Calculated properties

Task: estimate the HSE06@PBE result for an atomically thin sheet of magnesium lead oxide (MgPbO2) (P4mm) (1 layer).
Answer: theoretical energy band gap 3.82 eV

Task: estimate the r2SCAN result for Co_Ni (next to 2 Cu and 6 Sn) in Ni-Au-Cu-Sn compound Ni2AuCuSn4 (P2/m) (1 in 8).
Answer: N(E) within ~0.4 eV of E_F 0.426 states/eV per atom

Task: estimate the PBE result for Pb_Li in antifluorite dilithium oxide (1 in 16).
Answer: ΔE_sub 6.53 eV

Q: What does optB86b-vdW give for a neutral W vacancy in NbWS4 (P-6m2) (24-atom cell, from the pure elements) (remark: doubtful: it includes the strain energy of another functional's geometry)?
A: The formation energy E_f is 6.11 eV.

Task: estimate the PBE+U result for strontium titanium tin oxide (Sr2TiSnO6) (Fm-3m).
Answer: theoretical energy band gap 2.93 eV

Q: What does PBEsol give for Pt_Cu in Nb-Cu compound NbCu2 (Fd-3m) (1 in 16)?
A: The lattice constant a is 6.871 angstrom, the mean distance between the dopant and its 6 nearest neighbours is 2.505 angstrom and the change in cell volume per atom is 1.417 %.

Task: estimate the PBEsol result for Y2Lu2O3S3 (Pm).
Answer: ρ_calc 6.256 g/cm^3, average nearest-neighbor distance 2.349 angstrom, lattice constant a 6.334 angstrom, b lattice parameter 3.694 angstrom, c 7.648 angstrom and conventional-cell β 94.73 °

Q: What does PBEsol+U give for the rutile titanium(IV) oxide (110) surface (6.5 Å film)?
A: The E_vac − E_CBM is 4.71 eV.
As measured, TiO2 (rutile, P42/mnm) has an electron affinity of 4 eV (single crystal, derived from Au barrier height, assuming effective mass 9 m0, Au Schottky barrier).

Task: estimate the r2SCAN result for the (11-20) surface of wurtzite AlSb (P63mc) (6.5 Å film).
Answer: theoretical direct gap E_g,dir 1.200 eV
In experiments on bulk AlSb (phase not stated), the smallest direct gap is 2.3 eV (298 K, at zone centre).

Q: What does HSEsol give for the 4H-germanium (0001) surface (20.0 Å film, hydrogen-capped)?
A: The E_vac − E_CBM is 4.13 eV.

Task: estimate the PBEsol result for the (11-20) facet of gallium tantalum carbide (GaTaC2) (R3m) (5.2 Å film).
Answer: ionization potential (IP) 3.97 eV

Task: estimate the PBE0@PBE result for ordered SnS0.5Se1.5 (Pm).
Answer: theoretical energy band gap 1.83 eV